{"compound": "A15 Mo3Ir", "method": "TASK", "remark": "not checked against measurements; the lattice has imaginary phonons at 295 K in one or more functionals", "spin-summed Fermi surface area [Å⁻²]": 34.2, "average Fermi velocity [×10⁵ m/s]": 3.86, "DOS at EF [states/(eV atom)]": 1.04}
{"compound": "NH2 adsorbed on Mo(110) precovered with 1.1 PhEt per nm²", "system": "1.75 nm² cell, PhEt: ethylbenzene", "method": "RPBE//rev-vdW-DF2", "remark": "the same calculation in rev-vdW-DF2 missed its lab check on clean surfaces", "E_form using NH3 gas and H2 gas as references [eV]": -0.67}
{"compound": "a-Si3N4 with 4.3 F/nm² and 4.3 NH/nm²", "system": "reaction F* + BuSH → SBu* + HF (BuSH = butanethiol), 1.16 nm² cell", "method": "r²SCAN+rVV10", "remark": "this method missed its lab check on barriers; its edge-sharing tetrahedra may be unusually reactive; one patch of a glass that a learned potential made; the slab has a lower form", "energy barrier with respect to the adsorbed state [eV]": 1.78, "TS energy relative to separated reactants [eV]": 1.08}
{"compound": "gas-phase reaction SCl2 → SCl + Cl", "method": "a collision-limit estimate on r²SCAN-D4//PBE0-D3(BJ)", "remark": "not checked against measurements", "upper bound on log10(k∞/s⁻¹) at 200 °C": -11.9, "upper bound on log10(k∞/s⁻¹) at 300 °C": -7.0, "upper bound on log10(k∞/s⁻¹) at 400 °C": -3.6}
{"compound": "clean GaAs(001) with the β2(2×4) reconstruction", "system": "reaction SiH4(g) → SiH3* + H* (dissociative adsorption) at the two atoms of one dimer (bare As and bare As), the dimer is a top one, 2.55 nm² cell", "method": "r²SCAN+rVV10", "remark": "not checked against measurements", "E_ads before reaction (negative = bound) [eV]": -0.35, "ΔE_rxn from the separated reactants to the product [eV]": 0.59}
{"compound": "Ti–NH3 bond cleavage in gas-phase Ti(NH3)", "method": "r²SCAN-D4//ωB97X-D3(BJ)", "remark": "not checked against measurements; a ground state's spin is unsure", "0 K bond dissociation energy [eV]": 0.96}
{"compound": "In in place of one Si atom 0.4 Å below the Si-terminated TaSi2(10-12) surface", "method": "rev-vdW-DF2", "remark": "this method missed its lab check on pure metals", "ΔE for host + InH3(g) → host with In in place of one Si + 3/2 H2(g) + Si(s) [eV]": -1.92, "E_segr from a like site at 4.2 Å depth to this site (negative if exothermic) [eV]": -1.77}
{"compound": "In2O3 with an amorphous structure", "system": "In atom (bonded to 5 O; to 6 O without the defect; 2.37 Å from the defect) at an O vacancy (charge 0; the missing O was bonded to 4 In; nearest metals In at 1.6 Å, In at 1.8 Å, In at 2.4 Å, In at 2.5 Å and In at 3.7 Å)", "method": "HSE06 on r²SCAN geometries", "remark": "such values missed their lab check, which had only other elements; a learned potential made the glass", "quadrupole coupling constant C_Q of ¹¹⁵In [MHz]": 258}
{"compound": "model SiOCH: methylated a-SiO2, 2.8 Si-CH3 nm⁻², 1.4 OH nm⁻²", "system": "reaction O-H* + Si(OH)(OtBu)3 → O-Si(OH)(OtBu)2* + tBuOH (Si(OH)(OtBu)3 = tris(tert-butoxy)(hydroxy)silane), 1.45 nm² cell, gas at 10 Pa", "method": "transition-state theory on optB88-vdW//r²SCAN+rVV10", "remark": "r2SCAN+rVV10 missed its lab check on sticking probabilities; one patch of a glass that a learned potential made; the slab may have a lower form", "Arrhenius activation energy for reaction from the adsorbed state (250 °C) [eV]": 1.08, "log10 of the rate constant from the adsorbed state in s⁻¹ at 250 °C": 1.4, "log10 of the rate constant of the reverse reaction in s⁻¹ at 250 °C": 1.1, "log10 of the reactive sticking coefficient at 250 °C": -6.4}
{"compound": "amorphous mixed oxide of indium, gallium and zinc in the atomic proportions 4:1:1", "system": "O atom (bonded to 3 In and 1 Ga; 2.94 Å from the defect) at an O vacancy (charge 0; the missing O was bonded to 3 In and 1 Zn; nearest metals In at 1.7 Å, In at 2.1 Å, Zn at 2.3 Å, In at 2.4 Å and Zn at 3.3 Å)", "method": "HSE06 on r²SCAN geometries", "remark": "such values missed their lab check; a learned potential made the glass; it may ionize in a larger cell", "electric quadrupole coupling constant C_Q of the O-17 nucleus [MHz]": -2.87}
{"compound": "Ru_Ir at the Σ5 (310)[001] STGB of CsCl-type IrAl", "system": "substituting for Ir 2.1 Å from the boundary plane, one solute atom per 0.85 nm²", "method": "r2SCAN", "remark": "not checked against measurements", "bulk-to-segregation-site energy difference for the solute, substitutional in bulk IrAl as reference (negative = exothermic segregation) [eV]": 0.63}
{"compound": "a free-standing (111) film of 6 cation layers cut from polar orthorhombic (Pca21) ZrO2", "system": "polar axis c, bare", "method": "r²SCAN+rVV10", "remark": "not checked against measurements", "average metal–oxygen bond distance for O bonded to 2 cations at the positively poled surface [Å]": 2.01, "mean Bader charge qB of μ_2-O at the surface on the positive side of the polarization [e]": -1.27, "average metal–oxygen bond distance for O bonded to 3 cations at the positively poled surface [Å]": 2.18, "mean Bader charge qB of μ_3-O at the surface on the positive side of the polarization [e]": -1.34, "average metal–oxygen bond distance for O bonded to 4 cations at the positively poled surface [Å]": 2.23, "mean Bader charge qB of μ_4-O at the surface on the positive side of the polarization [e]": -1.37}
{"compound": "IrSi", "space_group": "Pnma", "system": "free-standing 0.62 nm diameter [100] nanowire, 12 atoms per repeat, as Ir6Si6", "method": "PBEsol on rescaled r²SCAN geometries", "remark": "not checked against measurements", "energy ΔE above the bulk crystalline phase (T = 0 K) [eV atom⁻¹]": 1.375, "excess energy normalized by the nominal surface area at 0 K [J m-2]": 2.44}
{"compound": "a free-standing (111) film of 3 cation layers cut from monoclinic (P21/c) HfO2", "system": "in-plane lattice relaxed, with areas as cut, bare", "method": "r²SCAN+rVV10", "remark": "the same calculation in HSE06 missed its lab check; the k-mesh can miss a band edge", "E_vac − E_VBM(bulk) averaged over both surfaces [eV]": 7.37}
{"compound": "polar orthorhombic (Pca21) Hf0.5Zr0.5O2 with Ge on 6.25% of the cation sites", "system": "clamped to the polar phase's (111) plane at 0% biaxial strain, in its own lowest orientation, one quasi-random Hf15Zr15Ge2O64 cell", "method": "PBEsol", "remark": "not checked against measurements", "energy relative to the polar orthorhombic Pca2_1 film [meV per formula unit]": 0.0}
{"compound": "fluorinated β-phase Ga2O3(010) with 11.6 F per square nanometre", "system": "ligand transfer F* + AlCl(CH3)2 → Cl* + AlF(CH3)2, which hands Cl to a top Ga atom (originally bonded to 3 F and 2 O), 1.37 nm² cell", "method": "transition-state theory on ωB97M-V//r²SCAN+rVV10", "remark": "r2SCAN+rVV10 missed its lab check on barriers; a higher saddle may lie on the way; a lower path may exist; the products lie above the transition state; the surface is metastable, as it has a lower form", "lg(k/s⁻¹) at 150 °C, reactant already adsorbed": 8.9, "lg(k/s⁻¹) at 250 °C, reactant already adsorbed": 9.7, "lg(k/s⁻¹) at 350 °C, reactant already adsorbed": 10.3}
{"compound": "diamond cubic Si", "space_group": "Fd-3m", "system": "Be on Si's site, charge -2, atom: Si with 1 Be at 2.21 Å and 3 Si at 2.36 Å, 2.2 Å from the defect", "method": "HSE06 ΔSCF on r²SCAN geometries", "remark": "such values missed their lab check; one k-point can split like atoms by about 0.3 eV; the frozen core may make Si's shifts 10 to 20% too large", "EB(Si 2p) − EB(Si 2p, perfect crystal) [eV]": -1.24}
{"compound": "gaseous YCl3(PH3)", "method": "PBE0-D3(BJ)", "central-atom-to-ligand Y-Cl distance [Å]": 2.451, "central-atom-to-ligand Y-P distance [Å]": 2.903, "central Y atomic charge from intrinsic atomic orbitals [e]": 1.13, "atoms-in-molecules (AIM) charge of the central Y atom [e]": 2.10}
{"compound": "CuAl", "space_group": "C2/m", "system": "(310) surface, outer planes as cut: Cu/Al2/Al/Cu at depths of 0.0/0.4/0.5/0.9 Å, axes: 12.1 × 4.1 × 6.9 Å", "method": "r²SCAN+rVV10//rev-vdW-DF2", "remark": "not checked against measurements", "surface energy σ (at mid-range chemical potentials) [J m-2]": 1.80}
{"compound": "perovskite phase of CaTiO3", "system": "(001) film at -2% biaxial strain, space group Pm, pseudocubic axes a ≤ b", "method": "r²SCAN+rVV10", "remark": "this method missed its lab check; the cell is polar, so this may be a frozen ferroelectric's response; r2SCAN+rVV10 missed a lab check of how strain shifts anatase's soft mode", "soft TO mode frequency for E ∥ a [cm-1]": 159, "soft-mode frequency ωs in the b direction [cm-1]": 147, "soft-mode wavenumber along c [cm-1]": 132, "soft-mode fraction of the ionic dielectric constant along a": 0.11, "soft-mode fraction of the ionic dielectric constant along b": 0.17, "soft-mode dielectric strength normalised to the sum over all polar phonons (E ∥ c)": 0.47}
{"compound": "Ti in place of one Si atom 4.6 Å below the Si/Ti-terminated C54-TiSi2(131) surface", "system": "axes a < b < c", "method": "rev-vdW-DF2", "remark": "this method missed its lab check on pure metals", "substitutional energy of Ti at the Si site (μ_Ti and μ_Si from the pure solids) [eV]": 0.81}
{"compound": "amorphous mixed oxide of indium, gallium and zinc in the atomic proportions 1:2:1", "system": "O atom (bonded to 1 In, 2 Ga and 1 Zn; 2.86 Å from the defect) at interstitial H (charge -1; as a hydroxyl; nearest metals Ga at 2.5 Å, Ga at 2.6 Å, Zn at 2.6 Å, In at 2.8 Å and Ga at 2.8 Å)", "method": "r2SCAN", "remark": "such values missed their lab check; a learned potential made the glass; it may ionize in a larger cell; metals trap two of the electrons, and in HSE06 such forms are almost never as stable as charge +1", "electric quadrupole coupling constant C_Q of the O-17 nucleus [MHz]": 1.61, "asymmetry ηQ of the quadrupole coupling tensor": 0.57}
{"compound": "anatase TiO2", "system": "iron atom occupying a titanium lattice site", "method": "DD-RSH-CAM", "remark": "a charge may not be stable; this method missed its lab check on levels", "ZPL of the conduction-band-to-defect transition (initial charge state 0) [eV]": 3.12, "lattice reorganization energy λ (e⁻ capture, initial q = 0) [eV]": 1.48, "average phonon energy for electron capture in charge state 0 [meV]": 61, "Huang–Rhys factor (lower bound) for electron capture in the 0 charge state": 24.4, "classical nonradiative multiphonon (NMP) barrier for electron capture in charge state 0 [eV]": 0.46, "photoluminescence peak energy for radiative recombination of a conduction-band electron with the defect in charge state 0 [eV]": 1.64}
{"compound": "amorphous mixed oxide of indium, gallium and zinc in the atomic proportions 1:1:4", "system": "O atom (bonded to 3 In and 1 Zn at 2.01 to 2.21 Å), defect-free, quenched sample 4", "method": "r2SCAN", "remark": "such values missed their lab check; a learned potential made the glass", "electric quadrupole coupling constant C_Q of the O-17 nucleus [MHz]": 1.66, "asymmetry ηQ of the quadrupole coupling tensor": 0.60}